Simulation summary

anatase TiO2 with 1 Sc for Ti and 1 Sb for Ti in 16 formula units, lowest arrangement found, stress-free, space group Pm, the ideal anatase cell's axes a ≤ b / DFT-LDA (remark: the same calculation in r2SCAN+rVV10 missed its lab check) / soft-mode frequency along the a axis: 252 1/cm / soft-mode frequency along the b axis: 248 1/cm / soft-mode frequency (E ∥ c): 328 1/cm / ratio of the soft-mode dielectric strength to the ionic permittivity along a: 0.33 / fractional soft-mode contribution to ε_ion along b: 0.52 / ratio of the soft-mode dielectric strength to the ionic permittivity along c: 0.19
coherent periodic TiO2/HfO2 multilayer in the anatase structure with (001)-oriented layers, 5 and 1 cation planes in turn, stress-free, space group C2, the ideal anatase cell's axes a ≤ b / r²SCAN+rVV10 (remark: this method missed its lab check; functionals disagree on whether it's polar) / soft-mode frequency along the a axis: 30 1/cm / soft-mode frequency along the b axis: 30 1/cm / soft-mode frequency (E ∥ c): 355 1/cm / ratio of the soft-mode dielectric strength to the ionic permittivity along a: 0.28 / fractional soft-mode contribution to ε_ion along b: 0.28 / ratio of the soft-mode dielectric strength to the ionic permittivity along c: 0.50
B1 MgO with 1 substitutional Zn on the Mg sublattice per 16-formula-unit supercell, stress-free, space group Im-3m, pseudocubic axes a ≤ b ≤ c / DFT-LDA (remark: the same calculation in r2SCAN+rVV10 missed its lab check) / soft-mode frequency along the a axis: 397 1/cm / soft-mode frequency along the b axis: 397 1/cm / soft-mode frequency (E ∥ c): 397 1/cm / ratio of the soft-mode dielectric strength to the ionic permittivity along a: 0.15 / fractional soft-mode contribution to ε_ion along b: 0.15 / ratio of the soft-mode dielectric strength to the ionic permittivity along c: 0.15
perovskite-type SrTiO3/SrHfO3 superlattice with (110) interfaces, 3 and 1 cation planes in turn, stress-free, space group P21, pseudocubic axes a ≤ b / DFT-LDA (remark: the same calculation in r2SCAN+rVV10 missed its lab check; the cell is polar, so this may be a frozen ferroelectric's response; omits the quantum motion that keeps real SrTiO3 non-polar) / soft-mode frequency along the a axis: 133 1/cm / soft-mode frequency along the b axis: 133 1/cm / soft-mode frequency (E ∥ c): 129 1/cm / ratio of the soft-mode dielectric strength to the ionic permittivity along a: 0.48 / fractional soft-mode contribution to ε_ion along b: 0.14 / ratio of the soft-mode dielectric strength to the ionic permittivity along c: 0.13